{"compound": "In-Ga-Zn oxide (amorphous, 2:2:1 metal atomic ratio)", "system": "Ga atom (bonded to 5 O; 3.63 Å from the defect) at interstitial H (charge -1; as H on metal; nearest metals Ga at 1.7 Å, Zn at 1.7 Å, In at 3.0 Å, Ga at 3.0 Å and In at 3.2 Å)", "method": "r2SCAN meta-GGA", "remark": "such values missed their lab check; a learned potential made the glass; usually not the lowest form at this charge; includes a lasting rearrangement of the glass", "quadrupole coupling C_Q of ⁷¹Ga [MHz]": 16.5, "field-gradient asymmetry η": 0.33}
{"compound": "w-GaN with Ca at 12.5% of the metal sites and charge-balancing vacancies at 4.17% of the N sites", "system": "stress-free, one quasi-random Ga42Ca6N46 cell, lowest unconstrained path found for polarization reversal in 48 formula units", "method": "r²SCAN+rVV10", "volume per cation site (at the transition state) [Å³]": 24.29, "c/a ratio (at the transition state)": 1.613, "calculated band gap (at the transition state) [eV]": 0.6}
{"compound": "bare W(110) surface", "system": "surface W atom (bonded to 10 W, and to S of the adsorbate; level with the adsorbate-free surface's top heavy atom; one of 2 alike) beside intact adsorbed PhSH, coverage 0.88 per nm²", "method": "r²SCAN ΔSCF on r²SCAN+rVV10 geometries", "remark": "its lab check passed, but had no case like this; at best metastable, as a reacted form is lower", "core-level W 4f7/2 binding energy (from the Fermi level, calibrated to one measured line) [eV]": 31.12, "core-level W 4f7/2 binding-energy shift (relative to the substrate's own line) [eV]": -0.28, "initial-state part of the W 4f7/2 shift (relative to the substrate's own line) [eV]": -0.19, "final-state (screening) part of the W 4f7/2 shift (relative to the substrate's own line) [eV]": -0.09}
{"compound": "freestanding (011)-oriented HfO₂ thin film 8 cation layers thick, cut from the ferroelectric orthorhombic Pca2_1 phase", "system": "polar axis c, in-plane lattice relaxed, with areas as cut, with 1 × (OH⁻ added on the positive face and H⁺ added on the negative face) per 37 Å² cell", "method": "one-shot HSE06 on r²SCAN+rVV10 orbitals and geometries", "remark": "not checked against measurements; sensitive to the arrangement of H; the k-mesh can miss a band edge", "electron affinity (from the bulk band edge, polarization's positive face) [eV]": 1.87, "electron affinity (from the bulk band edge, polarization's negative face) [eV]": 0.85}
{"compound": "bare C54-TiSi₂(001) slab", "system": "MoO2Cl2 adsorbed on a full inhibitor layer of 3-hexyne (bound by hexyne → C6H9* + H*; 2.6 per nm²), less one molecule per cell,, 1.57 nm² cell", "method": "transition-state theory on r²SCAN+rVV10", "remark": "not checked against measurements; the slab has a lower form; with estimated vibrations", "Arrhenius activation energy of molecular desorption (400 °C) [eV]": 4.59, "log10 of the prefactor of molecular desorption in s⁻¹ (400 °C)": 17.9, "log10 of the rate constant of molecular desorption in s⁻¹ (250 °C)": -26.4, "log10 of the rate constant of molecular desorption in s⁻¹ (400 °C)": -16.5, "log10 of the rate constant of molecular desorption in s⁻¹ (550 °C)": -10.2}
{"compound": "NH₃-assisted hydrolysis of the Ge–Si bond in the SiGe cluster model Ge(SiH₃)(OH)₂-SiH₃ in aqueous solution", "system": "3 further explicit waters, etchant at 1 mol/L, associative path", "method": "ωB97M-V/SMD//B3LYP-D4", "remark": "this method missed its lab check; the vibrations don't confirm a saddle", "electronic energy of the second transition state relative to the separated reactants (Ge-Si breaks) [kJ/mol]": 43.7}
{"compound": "free-standing fluorite (Fm-3m) CeO₂(100) slab with 8 cation layers", "system": "bare", "method": "LDA on r²SCAN+rVV10 geometries", "remark": "not checked against measurements", "surface energy (mean of both faces) [J/m²]": 1.9, "energy relative to the bulk cubic (fluorite, Fm-3m) phase [meV per cation]": 440.4, "magnitude of the difference between its faces' vacuum levels [eV]": 0.00}
{"compound": "(101) surface of α-cristobalite SiO₂ with 4.9 chlorine atoms per square nanometer", "system": "etch step (*O)3SiCl + HF(g) + NH3(g) → (*O)3SiF + HCl(g) + NH3(g) (HF replacing Cl, with NH3 as the proton's relay), 1.63 nm² cell", "method": "r²SCAN+rVV10", "zero-point correction to the activation barrier (from the adsorbed state) [eV]": 0.07, "zero-point correction to the transition-state energy (relative to the separated reactants) [eV]": 0.23, "zero-point correction to the co-adsorption energy of both molecules before reaction [eV]": 0.15, "zero-point correction to the reaction energy (from the separated reactants to the separated products) [eV]": -0.03}